Computed values

ordered In0.125Al0.875N (#6), As_N center (site 5 of 8), 1 out of 16
functional: LAK
theoretical largest spacing between adjacent energy levels near the Fermi level: 2.450 eV
theoretical occupied-unoccupied gap: 2.450 eV

ordered PdIn0.5Al0.5(110) (#123), 4.3 Å thick layer
functional: r2SCAN
remark: doubtful
work function Φ: 4.62 eV

rhenium ditelluride, (001) film, thickness ≈ 13 Å, Se substituted for the outermost Te
functional: PBEsol
work function Φ: 4.88 eV

iron difluoride, (001) film, thickness ≈ 10 Å, Cl substituted for the outermost F
functional: HSE06
theoretical Eg: 3.19 eV

AlAu2Pd5 (#139), neutral v_Pd center (next to 4 Al and 8 Pd), 32-atom simulation cell, with respect to the elemental phases
functional: PET-OMat-S (machine-learned potential)
defect formation enthalpy ΔHf: 0.89 eV

MnLiAs (#129), neutral v_As center, calculated in a cell of 24 atoms
functional: PBEsol
average outward displacement of the defect's nearest neighbors: -0.104 Å
largest displacement of a host atom: 0.186 Å

Zn3Cd3Se5Te (#156), Cl_Se center (site 2 of 5), 1 out of 15
functional: HSE06
theoretical largest spacing between adjacent energy levels near the Fermi level: 1.253 eV
theoretical occupied-unoccupied gap: 0.000 eV

PdK2S2(010) (#36), 11.5 Å thick layer
functional: r2SCAN
specific surface energy: 0.58 J/m^2

InGa5N5Sb (P3m1), As substituting for N (site 3 of 5), 1 in 15
functional: r2SCAN+SOC
near-Fermi-level density of states (DOS, window half-width ≈ 0.4 eV): 0.117 states/eV per atom

PtSrGe (#198)
functional: r2SCAN
near-Fermi-level density of states (DOS, window half-width ≈ 0.4 eV): 0.245 states/eV per atom

ordered MgS0.5Se0.5 (#31)
functional: mBEEF
mean atomic volume: 24.3 Å^3/atom

NaCl-type americium monophosphide(110), 11.9 Å thick layer
functional: HSEsol
theoretical Eg: 0.00 eV

MoWTa2S8 (#187), Nb_W center, 1 out of 4
functional: rev-vdW-DF2
substitution energy E_sub: -0.84 eV

AlAg6 (#139)
functional: PET-MAD-S 1.6 (machine-learned potential)
bulk modulus K: 84 GPa

AuYMg2(110) (#63), 12.1 Å thick layer
functional: r2SCAN+SOC
work function Φ: 3.77 eV

Cu2IrMg4(0001) (#166), 14.1 Å thick layer
functional: r2SCAN+SOC
near-Fermi-level density of states (DOS, window half-width ≈ 0.2 eV): 0.527 states/eV per atom

CoNiSi (Pnma), Pd substituting for Si, 1 in 8
functional: HSE06
remark: doubtful: it includes the strain energy of another functional's geometry
substitution energy E_sub: -2.84 eV

Zr4SiC2P (#187)
functional: r2SCAN
heat of formation: -1.07 eV/atom

V2ZnO4 (#141)
functional: HSE06
remark: not the ground state; doubtful: the cells may be in different spin or electronic states, so their differences needn't come from the stated change
near-Fermi-level density of states (DOS, window half-width ≈ 0.4 eV): 0.005 states/eV per atom

Co3PdZr2Si4 (C222)
functional: PET-OMat-S (machine-learned potential)
heat of formation: -0.77 eV/atom

SrAl2Te4 (I422), (100) surface, 16.4 Å film
functional: TASK
theoretical Eg: 3.12 eV

CrSrLiF6 (#149), neutral v_F center, calculated in a cell of 27 atoms
functional: r2SCAN
total spin moment ms of the cell: 10 Bohr magnetons

NiCo2PdGe2 (#156), Mn_Ni center, 1 out of 6
functional: PBEsol
substitution energy E_sub: 0.79 eV

chalcopyrite CuBSe2 (I-42d), Te substituting for Cu, 1 in 10
functional: HSE06
theoretical largest spacing between adjacent energy levels near the Fermi level: 0.940 eV
theoretical occupied-unoccupied gap: 0.892 eV
total spin moment ms of the cell: 1 Bohr magnetons
maximum spin magnetic moment on a single atom: 0.326 Bohr magnetons

Ga3InSe3S, sheet
functional: r2SCAN
E_vac − E_CBM: 3.90 eV

Ti2Ta5C7 (#166), Sc_Ti center, 25% Sc doping
functional: GAM
near-Fermi-level density of states (DOS, window half-width ≈ 0.4 eV): 0.290 states/eV per atom

Co3Nb2Ge (#194)
functional: LDA
remark: doubtful: it includes the strain energy of another functional's geometry
heat of formation: -0.40 eV/atom

Ga4Rh2IrSr (#166)
functional: PBEsol
heat of formation: -0.56 eV/atom

AlAu6Y(010) (#12), 4.3 Å thick layer
functional: HSE06
remark: doubtful
near-Fermi-level density of states (DOS, window half-width ≈ 0.2 eV): 0.300 states/eV per atom

Cd2Mg4YLa (#123)
functional: HSE12
mean atomic volume: 24.2 Å^3/atom

CoMnSb (#225), Ge_Sb center (site 1 of 2), 1 out of 8
functional: HSE03
near-Fermi-level density of states (DOS, window half-width ≈ 0.4 eV): 0.363 states/eV per atom
spin polarisation near the Fermi level: 5.77 %
total spin moment ms of the cell: 39.23 Bohr magnetons
maximum spin magnetic moment on a single atom: 3.948 Bohr magnetons

ordered Mg0.2Zn0.8 (#12)
functional: PBEsol
lattice parameter a: 8.676 Å
lattice parameter b: 4.053 Å
lattice parameter c: 6.107 Å